DFT results

Task: estimate the r²SCAN+rVV10 result for LiScSe2 in Fd-3m.
Answer: calculated minimum direct band gap 1.34 eV

Task: estimate the at 0 K, the Pockels tensor result for AlTaO4 in C2/m, monoclinic.
Answer: largest clamped electro-optic coefficient 0.00 pm/V, maximum clamped n³r/ε (ε along the applied field) 0.00 pm/V and clamped n³r along the optimal direction 0.0 pm/V

Task: estimate the PBEsol, harmonic result for LaAu2 in I4/mmm, tetragonal.
Answer: lowest non-acoustic phonon frequency at Γ using the PBEsol functional (negative values denote imaginary modes) 59 cm^-1, highest zone-centre vibrational frequency in PBEsol neglecting LO–TO splitting 135 cm^-1, minimum phonon wavenumber over wave vectors that double the unit cell (DFT-PBEsol, negative when imaginary) 23 cm^-1, PBEsol minimum phonon frequency ω_min (negative if imaginary, otherwise set to 0) 0 cm^-1, upper edge of the PBEsol phonon spectrum 143 cm^-1 and average phonon frequency (PBEsol) 76 cm^-1

Task: estimate the r²SCAN, of the electrons alone, at long wavelengths result for K2C2O4 in Cmmm, orthorhombic.
Answer: refractive index n 1.523 and birefringence δ 0.193

Task: estimate the QSGW with the vertex result for BaSrNH in R3m, rhombohedral.
Answer: vertex-corrected QSGW band gap 3.08 eV and minimum direct band gap from QSGW with vertex corrections 3.19 eV

Task: estimate the r²SCAN+rVV10 result for K2PdTe in Cmcm.
Answer: ΔEf -0.8 eV per atom

Q: What does HSE06 give for SbOBr in Pcca, orthorhombic?
A: The calculated minimum direct band gap is 3.38 eV.

Q: What does r2SCAN give for HoMgSn in I4/mmm?
A: The theoretical density is 6.79 g/cc, the decomposition energy (negative if stable) is -67 meV/atom and the density of states at the Fermi level is 0.31 per eV per atom.

Task: estimate the HSE06 result for Sr2NbN3 in C2/c.
Answer: calculated band gap 3.3 eV

Task: estimate the AMSET (r²SCAN's bands fitted to HSE06's, with spin-orbit coupling) result for PdPt2S6 in P21/c (temperature: 300, bands: hse06, carriers: holes, doping: 19).
Answer: S (AMSET, p = 10¹⁹ cm⁻³, T = 300 K) 486 μV/K

Q: What does r2SCAN give for OsBe in Pm-3m, cubic?
A: The calculated band gap is 0.0 eV.

Q: What does r²SCAN+U give for Li3Fe2O5 in C2/m, monoclinic?
A: The atomic volume is 9 Å³/atom.

Q: What does a switching path (energies and Berry phases in r²SCAN+rVV10) give for NaNb2O4Br3 in Cmm2, orthorhombic?
A: The intrinsic coercive electric field Ec is 4.7 MV/cm.

Task: estimate the an optimally tuned hybrid (PBE-based) result for BiI2Cl in C2/m.
Answer: SR exact-exchange weight from optimal tuning 36.8 % and Wannier spread Ω of the orbital used for tuning 2.32 Å²

Task: estimate the r²SCAN+rVV10 result for SiC in P63/mmc, hexagonal.
Answer: calculated band gap 1.3 eV
Measurements on SiC (6H, P63mc) find a band gap of 3.02 eV.

Task: estimate the r²SCAN+rVV10 result for In3AsSe2Br2 in Imm2, orthorhombic.
Answer: maximum eigenvalue of the hole effective-mass tensor 1.94 m_0, vertical energy spacing from the valence band edge to the next band below 0.09 eV, minimum interband spacing to the next-higher band over near-edge electron states 1.35 eV, minimum energy spacing between the highest and second-highest valence bands near the band edge 0.01 eV and average in-plane me* 0.21 m_0

Task: estimate the r²SCAN+U result for LiCoO2 in P-3m1, trigonal.
Answer: calculated minimum direct band gap 2.95 eV

Q: What does r2SCAN give for Cs2LuCuBr6 in Fm-3m?
A: The atomic volume is 32 Å³/atom.

Task: estimate the r²SCAN, at 0 K, by one route result for ordered NaCd0.5Zn0.5F3 in R3, rhombohedral.
Answer: spontaneous electric polarisation (Ps) 26.7 μC/cm²

Task: estimate the r²SCAN+rVV10 result for SbI3 in R3c, rhombohedral.
Answer: net magnetic moment μ 0.0 Bohr magnetons per atom

Task: estimate the DD-r²SCANH with spin-orbit coupling result for CaZn(SCN)4 in P-1, triclinic.
Answer: DD-r2SCANH minimum direct gap minus fundamental gap 0.06 eV

Task: estimate the r2SCAN result for BaAg2Sb2 in P4/nmm, tetragonal.
Answer: root-mean-square Fermi speed ⟨v_F²⟩^(1/2) 7.27 10⁵ m/s and middle plasma frequency divided by the lowest 2.5

Task: estimate the rev-vdW-DF2 result for RaAc2Te3S3 in Pmmn, orthorhombic.
Answer: atomic volume 30 Å³/atom

Task: estimate the r²SCAN+rVV10 result for NaYZnSe3 in Cmcm.
Answer: m*_DOS,e 0.85 m_0, lightest principal electron mass 0.30 m_0, electron effective mass in the heaviest direction 1.11 m_0, energy of the next band above the CBM at the same k-point, relative to the CBM 0.36 eV, m*_DOS,h 2.74 m_0 and minimum eigenvalue of the hole effective-mass tensor 0.52 m_0